DFT (r2SCAN) gives the (10-10) facet of MgPt2Ga [P63/mmc, No. 194] (11.0 Å thick film) an electronic density of states near the Fermi level (within about 0.2 eV) of 0.378 states/eV per atom.

DFT-PBEsol gives the (100) facet of YRhBi2 [P4/nmm, No. 129] (11.3 Å thick film) (remark: doubtful) an electronic density of states near the Fermi level (within about 0.2 eV) of 0.605 states/eV per atom.

hybrid DFT (HSE06) predicts that the (100) facet of Au4GaSnSb2 [I4/mmm, No. 139] (5.6 Å thick film) (remark: doubtful) has an electronic density of states near the Fermi level (within about 0.2 eV) of 0.466 states/eV per atom.

DFT-PBEsol gives La4Br5Cl [C2/m] an electronic density of states near the Fermi level (within about 0.2 eV) of 0.473 states/eV per atom.

DFT (r2SCAN) predicts that the (11-20) surface of CaCoNi2Ga4 [R-3m] (6.0 Å film) has an electronic density of states near the Fermi level (within about 0.2 eV) of 0.616 states/eV per atom.

WC predicts that a (100) slab of Co2Pd2Ni5 (around 10 Å in thickness, indices relative to the ordered structure's axes, outermost Co exchanged for Fe) has an electronic density of states near the Fermi level (within about 0.2 eV) of 1.093 states/eV per atom, a spin polarization around the Fermi energy of -70.57 % and a largest single-site spin moment (m_max) of 3.286 μB.

DFT-PBEsol gives the (010) facet of YRhGa [Pnma, No. 62] (6.4 Å thick film) an electronic density of states near the Fermi level (within about 0.2 eV) of 0.593 states/eV per atom.

HISS+SOC predicts that a (010) slab of Al2Cu (~8 Å thick ({110} of the parent cubic lattice)) (remark: doubtful) has an electronic density of states near the Fermi level (within about 0.2 eV) of 0.211 states/eV per atom.

DFT (r2SCAN) gives NbPd8 [I4/mmm, No. 139] an electronic density of states near the Fermi level (within about 0.2 eV) of 0.714 states/eV per atom.

DFT-PBEsol gives TaWN [P3m1] an electronic density of states near the Fermi level (within about 0.2 eV) of 0.577 states/eV per atom, a Fermi-surface average of v_F of 6.297 10⁵ m/s, a G_VRH of 102.8 GPa, a Hill-averaged Young's modulus of 278.3 GPa, an elastic constant C11 of 443.6 GPa and an elastic constant C12 of 191.7 GPa.

DFT-PBEsol predicts that SiC [Cm] has an electronic density of states near the Fermi level (within about 0.2 eV) of 0.148 states/eV per atom.

HISS predicts that MoMn2B4 [Immm, No. 71] has an electronic density of states near the Fermi level (within about 0.2 eV) of 0.205 states/eV per atom, a spin polarization around the Fermi energy of 12.71 % and a largest single-site spin moment (m_max) of 3.108 μB.